| crystal | space group | system | method | calculated photon energy of the first bright exciton (counted from G0W0's gap) [eV] |
|---|---|---|---|---|
| Hf₃GeO₈ | I-42m, No. 121 | gap: G0W0 | the Bethe-Salpeter equation (on r2SCAN's bands, from G0W0's gap) | 6.53 |